At the HSE level, YInSc2Te2 [P4mm] ((001) plane strained biaxially by +1.6%, remaining dimensions unchanged) shows a density of states N(E) averaged over approximately EF ± 0.2 eV of 0.583 states/eV per atom. At the GGA-PBEsol level, MgCd2HgS4 [I-42m] shows an elastic tensor component C13 of 53.73 GPa, an elastic tensor component C33 of 73.62 GPa, an elastic tensor component C44 of 25.64 GPa, a VRH Poisson's ratio of 0.369, a polycrystalline longitudinal sound velocity of 4.093 km s⁻¹ and a transverse wave speed cT in a polycrystalline solid of 1.865 km s⁻¹. According to HISS, In3Ga2P3As2 [Imm2] (+1% isotropic strain within the (001) plane) has a theoretical lowest direct bandgap of 1.591 eV, a strain energy per atom of 1.763 meV per atom and an average in-plane stress (tensile positive) of 1.156 GPa. At the HSE level, MoZn3 [Pmm2] shows a theoretical Eg of 0.0 eV. According to DFT-LDA, titanium(IV) sulfide (TiS2) [P4_2/mnm] (4 GPa) (remark: without LO-TO splitting) has a maximum zone-center phonon frequency (no LO-TO splitting) of 445 1/cm. According to PBEsol+DMFT, Rh2GaSi2 [C2/m] has a max. long-lived d moment (PM state) of 0.043 μ_B, a maximum equal-time d-shell moment of 1.138 μ_B and a quasiparticle mass enhancement of 1.042. At the GGA-PBEsol level, TlBiF4 [P4/mmm] shows a lowest ω_opt(Γ) (< 0 if imaginary) of 46.11 1/cm. At the rMS-RPBEl level, YSc2In2N5 [Cm] (remark: doubtful: it includes the strain energy of another functional's geometry) shows a formation enthalpy of -0.8 eV/atom. According to r²SCAN+D3(BJ)-ATM, MgTlAlSeTe3 [P1] has a CBM effective mass of 0.35 m_0. At the SevenNet-0 (machine-learned potential) level, MgLaAg2Zn2 [P-3m1] shows a volume per atom of 21 Å³ per atom. At the SevenNet-l3i5 (machine-learned potential) level, Rb4H2O2BrCl [Pm] (remark: without LO-TO splitting) shows a maximum zone-center phonon frequency (no LO-TO splitting) of 3661 1/cm. According to optB88-vdW, AuSiAs [R3m] has a formation enthalpy of 0.0 eV/atom. At the GGA-PBEsol level, Mg3Mn3Se4Te2 [P3m1] (remark: not the ground state) shows a largest single-site spin moment (m_max) of 4.350 μ_B. At the GGA-PBEsol level, LiAgTa2O6 [R3] shows a theoretical Eg of 2.3 eV. According to r²SCAN, Zn2CdHgS3Se [Amm2] (+2.25% isotropic strain within the (100) plane) has a strain energy per atom of 8.186 meV per atom and an average in-plane stress (tensile positive) of 2.488 GPa. At the r²SCAN level, Ag3SbO4 [P-43n] (+2% uniaxial strain along [110], other dimensions held) shows an avg. NN distance rNN of 2.059 Å, a d_min(Sb–first shell) of 1.895 Å and a maximum distance from Sb to its first-shell neighbors of 1.904 Å.